Simulation summary

Within LAK ΔSCF on r²SCAN geometries, a Zn atom (with a share of the trapped electrons; neighbours O at 1.99, 2.01 and 2.05 Å; nearest metal Zn at 2.64 Å; 1.55 Å from the defect) at an O vacancy (charge 0; the missing O was bonded to 1 In and 3 Zn; nearest metals Zn at 1.5 Å, Zn at 1.7 Å, Zn at 1.7 Å, Zn at 2.7 Å and In at 3.0 Å) in amorphous In-Zn oxide (In:Zn = 1:1) (remark: not checked against measurements; a learned potential made the glass; it may ionize in a larger cell; includes a lasting rearrangement of the glass) is found to have a core-electron binding energy shift ΔCEBE of Zn 2p from the Zn mean in the defect-free film of -0.06 eV. the reaction N2* → 2 N* on Si-terminated C49-TiSi2(021) (axes a < c < b) was studied in optB88-vdW//rev-vdW-DF2 (remark: not checked against measurements), where its energy of reaction with all species adsorbed separately equals -2.46 eV. Within r²SCAN+rVV10, an inhibitor layer of CF3C2H4SH (bound by CF3C2H4SH → C3H4SF3* + ½ H2) on bare Mo(110) (1.54 nm² cell) (remark: this method missed its lab check on layers' densities and losses; its electronic state is in doubt) is found to have a ΔE per molecule added, θ = 3.9 → 4.6 nm⁻² of -2.63 eV, a ΔE per molecule added, θ = 4.6 → 5.2 nm⁻² of -1.71 eV, a ΔE per molecule added, θ = 5.2 → 5.9 nm⁻² of -1.69 eV and a ΔE per molecule added, θ = 5.9 → 6.5 nm⁻² of 1.39 eV. gas-phase elimination of atomic oxygen from NiO(OH)⁺ yielding Ni(OH)⁺ was studied in ωB97M-V//ωB97X-D3(BJ) (remark: not checked against measurements; a ground state's spin is unsure), where its energy change on dissociation at 0 K equals 1.39 eV.